We ran DFT (PBEsol) on the (001) surface of TiSiGe (P2/c) (12.0 Å film) and found that its E_surf is 1.91 J/m^2. We ran r2SCAN meta-GGA on a nanosheet of monoclinic ordered GeS₀.₅Se₀.₅ (P2₁/m) (layer count 4) and found that its conduction band minimum below the vacuum level is 3.65 eV. We ran DFT (PBEsol) on trigonal MoW₂O₉ (P3̄m1) (remark: doubtful) and found that its electron band mass is 0.22 m_e. We ran DFT (PBE) on In2Ga2AlSb5 (Cm) and found that its a is 14.99 Å, its length of lattice vector b is 4.505 Å and its c lattice constant is 11.06 Å. We ran DFT (PBEsol) on Bi_{Ge} (site 2 of 7) in trigonal Ge₇C (P3m1) (dopant: Bi, 14.3%) and found that its a is 3.961 Å, its c lattice constant is 13.14 Å, its average bond length at the dopant site (4 nearest neighbors) is 2.734 Å and its relative change in volume per atom is 10.92 %. When B2 RhAl(110) (Pm3̄m) (4.2 Å thin film) is calculated with optB86b-vdW, the work function is 4.96 eV. When rhombohedral ordered GaP₀.₄As₀.₄Sb₀.₂(112̄0) (R3m) (8.1 Å thin film) is calculated with DFT (PBE), the average nearest-neighbor distance is 2.429 Å, the slab thickness d between the centres of the outermost atoms is 7.367 Å and the minimum distance between any two atoms is 2.350 Å. When a nanosheet of monoclinic SnSSe (C2/m) (layer count 3) is calculated with r2SCAN+D3(BJ), the conduction band minimum below the vacuum level is 5.22 eV.